| Crystal | Space group | Theory | Result | lab value |
|---|---|---|---|---|
| rock-salt strontium oxide | Fm3̄m | vdW-DF-cx | ρ 5.08 g/cm3; energy above the convex hull of competing phases -805 meV per atom | density = 4.99 g/cm³ (cubic, single crystal, 300 K) |
| Sr₂MgTeO₆ | C2/m | r2SCAN+rVV10 | ρ 5.70 g/cm3; energy above the convex hull of competing phases -73 meV per atom; cohesive energy of the solid 5.16 eV atom⁻¹ | - |
| Au₆Zn₈Sn | R3̄ | DFT (r2SCAN) | ρ 11.30 g/cm3; energy above the convex hull of competing phases 28 meV per atom; cohesive energy of the solid 2.52 eV atom⁻¹; DOS at E_F 0.24 per eV per atom | - |
| CuHg2AlTe4 | I-4 | r2SCAN+rVV10 | ρ 6.81 g/cm3; energy above the convex hull of competing phases -5 meV per atom; cohesive energy of the solid 2.71 eV atom⁻¹ | - |